Simulation summary

Calculations on C at the Σ19 (331)[1-10] symmetric tilt grain boundary in fcc Cu (0.9 solute atoms per nm²) with RPBE (remark: the same calculation in r2SCAN missed its lab check) yield a segregation energy from its most stable site in bulk Cu (negative if bound) (most stable site) of -0.63 eV.

With PBEsol, we obtain for H diffusion along the coincidence interface of Cu(111) with Ta-terminated WC-type TaN(0001) (matched at 4:3 surface cells, rotated by 30°, TaN strained by -0.6% and -0.6%) (remark: the same calculation in r2SCAN missed its lab check; an idealized interface) a segregation energy from its most stable site in bulk Cu (negative if bound) of -0.56 eV.